We ran harmonic transition-state theory on r²SCAN+rVV10//rev-vdW-DF2 on the reaction NbH3Cp2* → NbH2Cp2* + H* on Si-terminated NbSi2(10-12) precovered with 4.9 I per nm² (2.05 nm² surface supercell) (remark: the same calculation in rev-vdW-DF2 missed its lab check on clean surfaces' barriers; the surface itself rearranges; any barrier to entering the layer is left out; may be too fast, as any rise to the separated fragments isn't counted) and found that its log10 γ (reaction probability per gas-phase collision with the surface, no blocking by the layer, 300 °C) is -1.6. We ran harmonic transition-state theory on rev-vdW-DF2 on the reaction Ru(tmm)(CO)3* → Ru(tmm)(CO)2* + CO* on Al-terminated RuAl(100) precovered with 14.9 Al per nm² (1.61 nm² cell, tmm: trimethylenemethane) (remark: this method missed its lab check on clean surfaces' barriers; the saddle has no imaginary mode on a rigid slab; the surface itself rearranges; the layer is metastable; may be too fast, as any rise to the separated fragments isn't counted) and found that its log10 of the reaction probability per gas-surface collision at 300 °C is 0.0. When the step Ir(acac)(CO)₂* → Ir(acac)(CO)* + CO* on an Ir(211) slab carrying 7.7 preadsorbed NH per nm² (1.82 nm² cell, acac: acetylacetonate) is calculated with harmonic transition-state theory on RPBE//rev-vdW-DF2 (remark: the barrier may be far too high, as the path may not begin at the reactant's lowest pose; the surface itself rearranges; the layer rearranges into a higher form than its reference, and a lower one may exist; may be too fast, as any rise to the separated fragments isn't counted), the log10 γ (reaction probability per gas-phase collision with the surface, no blocking by the layer, 300 °C) is -20.6. We ran harmonic transition-state theory on rev-vdW-DF2 on the reaction Ru(CH2CHCHCH2)(PhEt)* → Ru(cyclo[C(CH2CH2)CHCHCHCHCH])(CH2CHCHCH2)* + H* on Ru(10-15) precovered with 1.2 PhEt per nm² (1.69 nm² cell, PhEt: ethylbenzene) (remark: this method missed its lab check on clean surfaces' barriers; the barrier may be too high, as the path starts above the reactants' lowest state; may be too fast, as any rise to the separated fragments isn't counted) and found that its log10 γ (reaction probability per gas-phase collision with the surface, no blocking by the layer, 300 °C) is 0.0. When the reaction MoHCp(CO)3* → MoHCp(CO)2* + CO* on Mo(110) precovered with 11.4 O per nm² (1.75 nm² surface supercell) is calculated with harmonic transition-state theory on r²SCAN+rVV10//rev-vdW-DF2 (remark: the same calculation in rev-vdW-DF2 missed its lab check on clean surfaces' barriers; the layer has a lower arrangement that the search missed; may be too fast, as any rise to the separated fragments isn't counted), the log10 γ (reaction probability per gas-phase collision with the surface, no blocking by the layer, 300 °C) is 0.0. We ran harmonic transition-state theory on rev-vdW-DF2 on the reaction Rh(EtCp)(CO)2* → Rh(cyclo[C(CHCH3)CHCHCHCH])(CO)2* + H* on Rh(111) precovered with 7.6 CO per nm² (1.57 nm² surface supercell) (remark: this method missed its lab check on clean surfaces' barriers; any barrier to entering the layer is left out; may be too fast, as any rise to the separated fragments isn't counted) and found that its log10 γ (reaction probability per gas-phase collision with the surface, no blocking by the layer, 300 °C) is 0.0. When HCl(ads) → Cl(ads) + H(ads) on Al₃Ti(110) (Al termination) with 11.4 Cl nm⁻² preadsorbed (1.4 nm² surface supercell) is calculated with harmonic transition-state theory on rev-vdW-DF2 (remark: this method missed its lab check on clean surfaces' barriers; the layer has a lower arrangement that the search missed; the surface itself rearranges; counts from the reactant's rearranged layer; the top may be too high, as its layer is in a higher form than the reactant's; may include a further rebuilding of the surface), the log10 γ (reaction probability per gas-phase collision with the surface, no blocking by the layer, 300 °C) is -4.7. We ran harmonic transition-state theory on r²SCAN+rVV10//rev-vdW-DF2 on the reaction SiH3N(CH3)2* → SiH2N(CH3)2* + H* on Si-terminated MnP-type RhSi(011) (axes b < a < c) precovered with 3.8 CH2CHCH2 per nm² (1.58 nm² surface supercell) (remark: the same calculation in rev-vdW-DF2 missed its lab check on clean surfaces' barriers; the layer has a lower arrangement that the search missed; the layer rearranges into a higher form than its reference, and a lower one may exist; any barrier to entering the layer is left out; may be too fast, as any rise to the separated fragments isn't counted) and found that its log10 γ (reaction probability per gas-phase collision with the surface, no blocking by the layer, 300 °C) is -0.1. We ran harmonic transition-state theory on r²SCAN+rVV10//rev-vdW-DF2 on the reaction Cu(hfac)(cod)* → Cu(CF3C(O)CC(CF3)O)(cod)* + H* on Al-terminated θ-CuAl2(001) precovered with 13.7 H per nm² (1.83 nm² cell, cod: 1,5-cyclooctadiene, hfac: hexafluoroacetylacetonate) (remark: the same calculation in rev-vdW-DF2 missed its lab check on clean surfaces' barriers; the surface itself rearranges; the layer rearranges into a higher form than its reference, and a lower one may exist; may include a further rebuilding of the surface; may be too fast, as any rise to the separated fragments isn't counted) and found that its log10 γ (reaction probability per gas-phase collision with the surface, no blocking by the layer, 300 °C) is -6.4. We ran harmonic transition-state theory on r²SCAN+rVV10//rev-vdW-DF2 on the reaction SiH2Cl2* → SiHCl2* + H* on Si-terminated tetragonal WSi2(112) precovered with 18.5 W per nm² (1.24 nm² cell) (remark: the same calculation in rev-vdW-DF2 missed its lab check on clean surfaces' barriers; the layer is metastable; only an estimate, as no saddle converged; may be too fast, as any rise to the separated fragments isn't counted; a reactant or product has no intact minimum; further bonds break past the saddle) and found that its log10 of the reaction probability per gas-surface collision at 300 °C is 0.0. We ran harmonic transition-state theory on rev-vdW-DF2 on the reaction SiH3N(CH3)2* → N(CH3)2* + SiH3* on Si-terminated Mo3Si(110) precovered with 3.7 N(CH3)2 per nm² (1.35 nm² surface supercell) (remark: this method missed its lab check on clean surfaces' barriers; the layer rearranges into a higher form than its reference, and a lower one may exist; the search may have missed a lower arrangement of the layer; any barrier to entering the layer is left out; may be too fast, as any rise to the separated fragments isn't counted) and found that its log10 γ (reaction probability per gas-phase collision with the surface, no blocking by the layer, 300 °C) is -7.9. When decomposition of AlCl₃* to AlCl₂* + Cl* on Al/Ir-terminated IrAl(110) preloaded with 7.8 Cl/nm² (1.02 nm² surface supercell) is calculated with harmonic transition-state theory on rev-vdW-DF2 (remark: this method missed its lab check on clean surfaces' barriers; the layer rearranges into a higher form than its reference, and a lower one may exist; only an estimate, as no saddle converged; may be too fast, as any rise to the separated fragments isn't counted), the log10 γ (reaction probability per gas-phase collision with the surface, no blocking by the layer, 300 °C) is -15.9. We ran harmonic transition-state theory on optB88-vdW//rev-vdW-DF2 on the elementary step *Ti(CH₃)Cl₃ → *Ti(CH₂)Cl₃ + *H on Si-terminated C54-TiSi₂(111) in the presence of 8.8 preadsorbed CH₃ per nm² (1.36 nm² surface supercell) (remark: the same calculation in rev-vdW-DF2 missed its lab check on clean surfaces' barriers; the surface itself rearranges; the layer rearranges into a higher form than its reference, and a lower one may exist; may include a further rebuilding of the surface; may be too fast, as any rise to the separated fragments isn't counted) and found that its log10 γ (reaction probability per gas-phase collision with the surface, no blocking by the layer, 300 °C) is -20.5. When the surface step AlH(CH₃)₂(ads) → AlH(CH₃)(ads) + CH₃(ads) on Al/Ni-terminated NiAl(110) with a preadsorbed CH₃ coverage of 7.5 nm⁻² (0.94 nm² surface supercell) is calculated with harmonic transition-state theory on rev-vdW-DF2 (remark: this method missed its lab check on clean surfaces' barriers; the barrier may be far too high, as the path may not begin at the reactant's lowest pose; counts from the reactant's rearranged layer; the top may be too high, as its layer is in a higher form than the reactant's), the log10 γ (reaction probability per gas-phase collision with the surface, no blocking by the layer, 300 °C) is -3.8. We ran harmonic transition-state theory on optB88-vdW//rev-vdW-DF2 on the reaction NiCp(NO)* → Ni(NO)* + (Cp)* on Ni/Si-terminated NiSi(111) precovered with 2.6 N(CH3)2 per nm² (1.16 nm² cell) (remark: the same calculation in rev-vdW-DF2 missed its lab check on clean surfaces' barriers; the layer rearranges into a higher form than its reference, and a lower one may exist; the path may rise further; only an estimate, as no saddle converged; may be too fast, as any rise to the separated fragments isn't counted) and found that its log10 γ (reaction probability per gas-phase collision with the surface, no blocking by the layer, 300 °C) is -0.1. When the reaction HCl* → Cl* + H* on Si-terminated CoSi2(111) precovered with 9.9 Cl per nm² (1.12 nm² cell) is calculated with harmonic transition-state theory on RPBE//rev-vdW-DF2 (remark: the layer has a lower arrangement that the search missed; the surface itself rearranges; counts from the reactant's rearranged layer; may include a further rebuilding of the surface), the log10 γ (reaction probability per gas-phase collision with the surface, no blocking by the layer, 300 °C) is -17.5. When the reaction MoH2Cp2* → MoHCp2* + H* on Si-terminated tetragonal MoSi2(112) precovered with 3.6 N(CH3)2 per nm² (1.65 nm² cell) is calculated with harmonic transition-state theory on RPBE//rev-vdW-DF2 (remark: any barrier to entering the layer is left out; may be too fast, as any rise to the separated fragments isn't counted), the log10 γ (reaction probability per gas-phase collision with the surface, no blocking by the layer, 300 °C) is -33.9. We ran harmonic transition-state theory on RPBE//rev-vdW-DF2 on SiHCl₃* → SiCl₃* + H* on Co/Si-terminated CoSi(100) with 4.3 preadsorbed PF₃ per nm² (1.17 nm² surface supercell) (remark: may be too fast, as any rise to the separated fragments isn't counted) and found that its log10 γ (reaction probability per gas-phase collision with the surface, no blocking by the layer, 300 °C) is -18.0. When the reaction NiCp(NO)* → Ni(cyclo[CCHCHCHCH])(NO)* + H* on Si-terminated NiSi2(111) precovered with 5.2 I per nm² (1.15 nm² cell) is calculated with harmonic transition-state theory on RPBE//rev-vdW-DF2 (remark: may be too fast, as any rise to the separated fragments isn't counted), the log10 γ (reaction probability per gas-phase collision with the surface, no blocking by the layer, 300 °C) is -25.6. When the reaction Si2Cl6* → 2 SiCl3* on Si-terminated PtSi(011) (axes b < a < c) precovered with 5.7 Cl per nm² (1.58 nm² surface supercell) is calculated with harmonic transition-state theory on RPBE//rev-vdW-DF2 (remark: the layer rearranges into a higher form than its reference, and a lower one may exist; a lower path, on which other bonds change too, may exist; may be too fast, as any rise to the separated fragments isn't counted), the log10 γ (reaction probability per gas-phase collision with the surface, no blocking by the layer, 300 °C) is -63.1. When the surface step HCl_ads → Cl_ads + H_ads on Al₃Ta(110) (Al-terminated) with 9.3 C per nm² preadsorbed (1.4 nm² surface supercell) is calculated with harmonic transition-state theory on RPBE//rev-vdW-DF2 (remark: the layer has a lower arrangement that the search missed; the barrier may be far too high, as the path may not begin at the reactant's lowest pose; the surface itself rearranges; the layer rearranges into a higher form than its reference, and a lower one may exist; the search may have missed a lower arrangement of the layer; may include a further rebuilding of the surface; any barrier to entering the layer is left out), the log10 γ (reaction probability per gas-phase collision with the surface, no blocking by the layer, 300 °C) is -6.2. When the reaction AlI3* → AlI2* + I* on Al/Sc-terminated Al3Sc(111) precovered with 2.5 (MeCp) per nm² (2.03 nm² surface supercell) is calculated with harmonic transition-state theory on r²SCAN+rVV10//rev-vdW-DF2 (remark: the same calculation in rev-vdW-DF2 missed its lab check on clean surfaces' barriers; the surface itself rearranges; may include a further rebuilding of the surface; may be too fast, as any rise to the separated fragments isn't counted), the log10 γ (reaction probability per gas-phase collision with the surface, no blocking by the layer, 300 °C) is 0.0. When the reaction SiH2Cl2* → SiHCl2* + H* on Si-terminated TaSi2(10-12) precovered with 9.2 Cl per nm² (1.53 nm² cell) is calculated with harmonic transition-state theory on optB88-vdW//rev-vdW-DF2 (remark: the same calculation in rev-vdW-DF2 missed its lab check on clean surfaces' barriers; the layer has a lower arrangement that the search missed; the barrier may be too high, as the path starts above the reactants' lowest state; the surface itself rearranges; counts from the reactant's rearranged layer; the top may be too high, as its layer is in a higher form than the reactant's; may include a further rebuilding of the surface; the layer is metastable), the log10 γ (reaction probability per gas-phase collision with the surface, no blocking by the layer, 300 °C) is -22.1. When breakdown of Al(CH₃)₃ already adsorbed on platinum (111) into Al(CH₃)₂* and CH₃* is calculated with harmonic transition-state theory on RPBE//rev-vdW-DF2 (remark: a reactant or product has no intact minimum; further bonds break past the saddle), the log10 of the reaction probability per gas-surface collision at 300 °C is 0.0.